First-principles data

rev-vdW-DF2//r2SCAN+rVV10 gives the etch step *CoF + *F → CoF2(g) (the Co is an adatom, and takes F from the terrace) on Co(0001) with a terrace F coverage of 4.8 nm⁻² (0.84 nm^2 surface supercell) (remark: not checked against measurements; the initial surface has a lower form; the open-shell product is less sure) a ΔE$_{rxn}$ including desorption of the products of 2.51 eV.

detailed balance with unit sticking on r2SCAN+rVV10//rev-vdW-DF2 predicts that WOF$_{3}$ on W(110) (remark: the same calculation in rev-vdW-DF2 missed its lab check on binding energies) has a log10(k$_{des}$/s⁻¹) at 200 °C of -33.8, a log10(k$_{des}$/s⁻¹) at 300 °C of -24.6 and a log10(k$_{des}$/s⁻¹) at 400 °C of -18.1.

LDA gives rutile-structured TiO$_{2}$ with 2 aluminum substituted for titanium and 1 missing oxygen atom per 16 formula units (lowest-energy configuration found, (110) film strained 50% of the way to the IrO$_{2}$ lattice, space group Cm, ideal rutile axes with a ≤ b) (remark: the same calculation in r2SCAN+rVV10 missed its lab check; the rutile cell can't hold a distortion that may lower it; for one orientation of the dopants; the cell is polar, so this may be a frozen ferroelectric's response; r2SCAN+rVV10 missed a lab check of how strain shifts anatase's soft mode; undoped rutile TiO2 comes out much too soft) a soft phonon frequency for polarization along a of 99 cm-1, a soft-mode frequency along the b axis of 99 cm-1, a polar soft-mode frequency ω$_{SM}$ along c of 123 cm-1, a ratio of the soft-mode dielectric strength to the ionic permittivity along a of 0.14, a relative contribution of the soft mode to the lattice dielectric constant along b of 0.14 and a Δε$_{soft}$/ε$_{ion}$ along c of 0.11.

PBEsol ΔSCF on r2SCAN+rVV10 geometries gives a surface Zn atom (bonded to 3 O, and to F of the adsorbate; 1.5 Å below the adsorbate-free surface's top heavy atom) beside the adsorbed product of the step O-H* + WF6 → O-WF5* + HF on ZnO(0001) (wurtzite, hydroxylated, 5.6 bridging OH/nm²) (surface coverage 0.92 nm⁻²) (remark: its lab check passed, but had no case like this; the slab has an unscreened polarization field; the slab's own field lowers the top's lines by roughly 0.2 eV against the substrate's; its calibration, in a metal, may not carry over; the product may have lower forms) a BE(Zn 2p3/2) relative to E$_{vac}$ of the surface prior to adsorption (single-line experimental calibration) of 1024.18 eV.

PBEsol (partly with r2SCAN force constants) + T-matrix and Boltzmann transport predicts that Pb on Al's site in α-Al2O3 (R-3c) (charge +1, no free-carrier scattering, 1e20 defects/cm³, averaged over directions) (remark: the same calculation in r2SCAN missed its lab check on dopants that give free carriers; the defect's scattering is probably a little low; may not be converged in the phonon mesh) has a lattice thermal conductivity (T = 300 K, boundary mean free path Λ$_{b}$ = 20 nm) of 10.5 W m-1 K-1, a lattice thermal conductivity (T = 300 K, boundary mean free path Λ$_{b}$ = 100 nm) of 15.4 W m-1 K-1 and a lattice thermal conductivity (T = 300 K, boundary mean free path Λ$_{b}$ = 1000 nm) of 20.5 W m-1 K-1.

HSE06 ΔSCF on r2SCAN geometries predicts that Mg on Ga's site next to a vacancy of O in beta-Ga2O3 (C2/m) (charge -1, on the O site with 3 Ga at 1.84 to 1.94 Å and the Ga site with 6 O at 1.94 to 2.07 Å, atom: Ga with 3 O at 1.88 to 1.94 Å and 1 Ga at 2.50 Å, 1.6 Å from the defect) (remark: such values missed their lab check, which had only other elements) has a ΔE$_{B}$(Ga 2p) relative to the same site in the perfect lattice of -0.69 eV and a Ga 2p core-level shift with respect to the site-averaged pristine bulk value of -0.64 eV.

r2SCAN+rVV10 gives the reaction MoF6 → MoF5* + F* (dissociative adsorption) on adsorbate-free monoclinic HfO$_{2}$($\bar{1}$11) (periodic surface cell, 1.31 nm²) (remark: not checked against measurements; a further reaction gives a lower product) an E$_{rxn}$ (product vs. separated reactants) of -3.43 eV.

ωB97X-D3(BJ) predicts that gaseous Zn(OOH)Cl has a μ of 1.51 D.

r2SCAN+rVV10 gives an unsupported 3-cation-layer ZrO$_{2}$ (100) slab cleaved from the tetragonal P42/nmc phase (pristine surface, indexed using lattice parameters 3.6, 3.6 and 5.2 Å) (remark: not checked against measurements; the film left that phase as it relaxed, and what it became depends on the search) a mean cation q$_{Bader}$ (cation layer 1 from the higher-E$_{vac}$ face) of 2.59 e, a mean cation q$_{Bader}$ (cation layer 2 from the higher-E$_{vac}$ face) of 2.63 e and a mean cation q$_{Bader}$ (cation layer 3 from the higher-E$_{vac}$ face) of 2.59 e.

r²SCAN gives substitutional Hf solute on the Ru site at a coherent (10$\bar{1}$2) twin boundary in Ru (elemental ruthenium) (P6$_{3}$/mmc, No. 194) a net Bader charge on Hf at the tighter of the fault-plane sites of 1.53 e, a Hf nearest-neighbour distance at the tighter fault-plane site of 2.587 Å, a QTAIM charge of Hf at a site remote from the fault of 1.61 e, a Hf nearest-neighbour distance far from the fault plane of 2.702 Å and a relaxation volume at a bulk-like site far from the fault plane of 6.1 Å^3.

HSE06 gives a defect pair of substitutional nitrogen on the oxygen site and the indium vacancy in InGaZnO$_{4}$ (indium gallium zinc oxide) (P2/m, No. 10) (cation-ordered structure, lowest-energy configuration for each charge state) (remark: depends on the cell's size; not checked against measurements) a relaxation volume at charge +2, Fermi level at the top of the valence band of 15.8 Å^3, a relaxation volume for q = +2, E$_{F}$ at the CBM of 23.1 Å^3, a strain derivative of the defect formation energy, dE_f/dε, for biaxial tension in the (001) plane, q = +2, E$_{F}$ at the VBM of 220 meV/% and a linear coefficient of E$_{f}$(ε) for uniaxial stress in the [100] direction, ε > 0 in tension, charge state +2, ε$_{F}$ at the VBM of -5 meV/%.

r2SCAN + Boltzmann transport with a constant mean free path gives CaGe (Cmcm) (r2SCAN structure, axes c < a < b) (remark: this method missed its lab check; the mean Hall coefficient's sign depends on the scattering that is assumed; the bands' parts of the mean Hall coefficient nearly cancel, so unequal scattering could change even its sign; so anisotropic that a polycrystal's value can lie far from the mean) an ordinary Hall effect (OHE) coefficient in a weak a-axis magnetic field at 295 K (negative for electrons) of -12.1 ×10⁻¹⁰ m³/C, a normal Hall coefficient at 295 K (low field along b, negative for n-type conduction) of 5.48 ×10⁻¹⁰ m³/C, an ordinary weak-field Hall coefficient at 295 K with the field along the c axis (negative for electron-like carriers) of -3.12 ×10⁻¹⁰ m³/C and an orientation-averaged normal Hall coefficient at 295 K (low field, negative for n-type conduction) of -3.25 ×10⁻¹⁰ m³/C.

HSE06 on r2SCAN geometries predicts that an O atom (bonded to 1 In and 2 Ga at 1.87 to 2.19 Å) in amorphous InGaO_x (In/Ga = 3/1) (defect-free quenched configuration #3) (remark: such values missed their lab check; a learned potential made the glass) has a nuclear quadrupole coupling constant C_Q of ¹⁷O of -4.13 MHz.

LAK on r2SCAN geometries gives an O atom (neighbours Zn at 1.91 Å (which has 5 O), Zn at 1.96 Å (4 O), In at 2.06 Å (5 O); 2.45 Å from the defect) at interstitial H (charge 0; as H on metal; nearest metals Zn at 1.7 Å, Zn at 2.0 Å, Zn at 3.0 Å, Zn at 3.2 Å and In at 3.3 Å) in amorphous phase of In-Ga-Zn-O with 1:1:4 cation stoichiometry (remark: a learned potential made the glass; the structure isn't a minimum in HSE06; this form is never the stable one in HSE06) a contact hyperfine parameter for O-17 of -38.3 MHz, a principal value of A(¹⁷O) with the smallest magnitude of -25.3 MHz, a ¹⁷O hyperfine coupling A$_{yy}$ (intermediate-magnitude principal value) of -25.4 MHz and a principal value of A(¹⁷O) with the largest magnitude of -64.2 MHz.

r2SCAN+rVV10 predicts that wurtzite Al$_{0.67}$Sc$_{0.33}$N doped with 25% Ga on the cation sites (fully relaxed Al$_{20}$Sc$_{16}$Ga$_{12}$N$_{48}$ supercell, one special quasi-random structure) has an effective coordination of N atoms of 3.8 and an average first-shell bond length of N of 1.961 Å.

RPBE ΔSCF on r2SCAN+rVV10 geometries gives a C atom (bonded to 3 H and N; one of 2 alike) of intact adsorbed HNMe2 on bare NiAl(110) surface (surface coverage 1.08 nm⁻²) (remark: not checked against measurements; the hole is probably overscreened in this small cell) a core-level C 1s binding-energy shift (relative to C bonded to 3 H and N in gaseous HNMe2, after adding the adsorbate-free surface's work function) of -0.67 eV.

ωB97M-V without VV10//ωB97X-D3(BJ) predicts that gaseous PtOF (name: fluorooxoplatinum) (remark: not checked against measurements; a ground state's spin is unsure) has a rotationally averaged electronic polarisability in the static limit of 5.58 Å^3.

RPBE//rev-vdW-DF2 gives CF3C(O)CC(CF3)O adsorbed on Ir(111) (remark: the same calculation in rev-vdW-DF2 missed its lab check) a formation energy w.r.t. H$_{2}$O(g) + CH$_{4}$(g) + HF(g) + H$_{2}$(g) of 12.11 eV.

HSE06 predicts that interstitial F in non-crystalline In-Zn oxide of metal ratio In:Zn = 2:1 (site where it relaxes to a fluoride ion in charge state -1, F coordinated to two In atoms at 2.08 and 2.10 Å, E$_{F}$ at the CBM, relative to ½F$_{2}$) (remark: a learned potential made the glass; not checked against measurements; one site in one model) has a defect formation energy, q = -1 of -2.55 eV.

rev-vdW-DF2 predicts that the reaction Si(CH3)(OC(CH3)(CHC(CH3)(O)))* → acac* + SiCH3* on Ni(111) (acac: acetylacetonate) (remark: the saddle has no imaginary mode on a rigid slab) has a transition-state Si–O bond length for the bond being broken of 2.39 Å, a net atomic Bader charges summed over the adsorbate in the transition state of -0.24 e and a zero-point energy correction to the forward activation energy of -0.02 eV.

r2SCAN+rVV10 gives a 6-atom Ni cluster on graphene (lowest form found, unreacted with the surface) (remark: this method missed its lab check) an E$_{b}$/n relative to isolated adatoms (positive = attractive) of 1.52 eV, a binding energy of one atom to the rest of the adsorbed cluster, relative to an isolated adatom (positive if bound) of 2.51 eV, an energy per metal atom referenced to the bulk phase of the metal of 2.14 eV, a binding energy per atom relative to free atoms (positive = bound) of 2.71 eV, a binding energy relative to separate adsorbed clusters of 4 and 2 atoms (positive if bound) of 2.63 eV and a binding energy relative to separate adsorbed clusters of 3 and 3 atoms (positive if bound) of 2.74 eV.

ωB97M-V without VV10//ωB97X-D3(BJ) gives gaseous Sn(iPr) (name: isopropyltin) a dipole moment μ of 0.62 D.

RPBE//r2SCAN+rVV10 gives the etch step *MoF3 + *F → MoF4(g) (the Mo is an adatom, and takes F from the terrace) on Mo(110) with a terrace F coverage of 3.6 nm⁻² (1.12 nm^2 surface supercell) (remark: not checked against measurements; a structure isn't fully relaxed) a reaction energy to the adsorbed products, before desorption of 0.12 eV and a ΔE$_{reaction}$ (product adsorbed, most stable form found) of -0.35 eV.

LAK on r2SCAN geometries gives an H atom (of a hydroxyl; nearest O at 1.013 and 1.62 Å; its O has Ga at 1.97 Å (which has 4 O), Zn at 2.00 Å (4 O), Zn at 2.08 Å (4 O)) at interstitial H (charge +1; as a hydroxyl; nearest metals Ga at 2.5 Å, Zn at 2.6 Å, Zn at 2.6 Å, Zn at 2.7 Å and Zn at 2.7 Å) in amorphous In-Ga-Zn oxide (In:Ga:Zn = 1:3:2) (remark: such values missed their lab check, which had only other elements; a learned potential made the glass) a quadrupolar coupling C_Q(²H) of 0.161 MHz and a quadrupolar asymmetry parameter η$_{Q}$ of 0.04.

PBEsol on r2SCAN geometries gives the model's 4 Pt atoms bonded to nine Pt and one Si in the electrode in a stack of amorphous SiO2 between Pt(111) electrodes (remark: atoms' shifts narrowly missed their lab check; one small model of the interface; the stack has a lower, rebuilt form) an average initial-state shift of the platinum 4f binding energy with respect to its mean value inside the electrode of -0.24 eV, a minimum initial-state contribution to the Pt 4f binding-energy shift, measured from the mean line inside the electrode of -0.27 eV and a maximum initial-state contribution to the Pt 4f binding-energy shift, measured from the mean line inside the electrode of -0.19 eV.

LC-ωPBE-D3(BJ)/SMD//B3LYP-D4 predicts that the aqueous oxidation of the Si-H bond of Si(SiH3)3-H (a cluster model of silicon) by H2O2 with F⁻ (3 further explicit waters, etchant at 1 mol/L, its parts already together, an alternative to the lowest path found, multistep oxidation) (remark: this method missed its lab check) has a Δ‡G at 25 °C (greatest increase from the reactants or any preceding local minimum) of 158.2 kJ/mol.

transition-state theory on r2SCAN+rVV10 predicts that the reaction HfCl4 → HfCl3* + Cl* at a full inhibitor layer of ethanol (bound by EtOH → C2H5O* + ½ H2; 4.7 per nm²), less one molecule per cell, on bare Cu(111) (1.48 nm² cell, gas at 10 Pa) (remark: not checked against measurements; the inhibitors move aside, over an unknown barrier; with estimated vibrations) has a log k$_{b}$ (base 10, backward reaction, s⁻¹) at 250 °C of 10.7.

LAK on r2SCAN geometries gives an O atom (bonded to 3 In and 1 Zn; 3.77 Å from the defect) at interstitial H (charge -1; as H on metal; nearest metals Ga at 1.8 Å, Zn at 1.9 Å, In at 2.0 Å, Ga at 3.3 Å and Zn at 3.7 Å) in amorphous phase of In-Ga-Zn-O with 2:2:1 cation stoichiometry (remark: such values missed their lab check; a learned potential made the glass; usually not the lowest form at this charge) a nuclear quadrupole coupling constant C_Q of ¹⁷O of 2.20 MHz.

binary-encounter-Bethe (BEB) theory on Hartree-Fock orbitals with an ωB97M-V threshold gives gaseous SCl2 (name: sulfur dichloride) a peak electron-impact TICS of 9.47 Å².

r2SCAN-D4//ωB97X-D3(BJ) gives the gas-phase oxidative addition CoCp(CO) + CH4 → CoH(CH3)Cp(CO) (remark: the same calculation in ωB97M-V missed its lab check on transition metals' reaction enthalpies; a species has a lower, rearranged form; a species is a high-lying singlet, not what would really form) a Δ$_{r}$H(298 K) of 7.6 kJ/mol.

HSE06 on r2SCAN geometries predicts that an In atom (with a share of the trapped electrons; neighbours O at 2.14, 2.15, 2.17, 2.18 and 2.27 Å; nearest metal In at 3.12 Å; 2.39 Å from the defect) at an O vacancy (charge 0; the missing O was bonded to 3 In; nearest metals In at 1.9 Å, In at 2.4 Å, In at 3.1 Å, In at 3.7 Å and In at 3.8 Å) in a-In$_{2}$O$_{3}$ (remark: such values missed their lab check, which had only other elements; a learned potential made the glass; the structure isn't a minimum in HSE06; it may ionize in a larger cell; includes a lasting rearrangement of the glass) has a ¹¹⁵In NQCC (C_Q) of 191 MHz and a quadrupolar asymmetry parameter η$_{Q}$ of 0.87.

r²SCAN predicts that a Ga atom (bonded to 5 O at 1.91 to 1.98 Å) in amorphous InGaO_x (In/Ga = 1/5) (defect-free quenched configuration #2) (remark: such values missed their lab check; a learned potential made the glass) has a C_Q(⁷¹Ga) of 25.2 MHz and a quadrupolar asymmetry parameter η$_{Q}$ of 0.28.